formula & functional & remark & result \\
\hline
In0.1875Al0.0625Ga0.75As/GaAs on GaAs(001) & HSE06 with spin–orbit coupling & - & electron barrier from the first layer into the second 0.137 eV; hole barrier from the first layer into the second 0.046 eV; calculated first layer's gap 1.122 eV; calculated second layer's gap 1.304 eV \\
Al2O3(0001) [R-3c]/GeTe(111) [Fm-3m] & r2SCAN+rVV10 with HSE06 band edges & - & valence offset (film less substrate) -3.64 eV; conduction offset (film less substrate) 4.27 eV \\
monolayer WSe2 on AuAl2(111) & r2SCAN+rVV10 with HSE06 band edges & this method failed a lab check: a barrier's change between two contacts, against spectra & electron barrier 0.732 eV; hole barrier 1.017 eV \\
Ga2AsP(001)/ScPd2Ga interface & r2SCAN & - & interface energy 0.75 J/m² \\